Calculated properties

compound, method, remark, "energy change of the surface reaction, each species adsorbed on its own [eV]"
the reaction CH2CC(O)O* + O* → CHCC(O)O* + OH* on Ir(100), optB88-vdW//rev-vdW-DF2, not checked against measurements, -0.15
Al(N(CH3)2)2(ads) + ZrF4(ads) → Al(N(CH3)2)2F(ads) + ZrF3(ads) on Al-terminated D0₂₃-ZrAl3(110), r2SCAN+rVV10//rev-vdW-DF2, this method puts whole depositions too far uphill, 0.37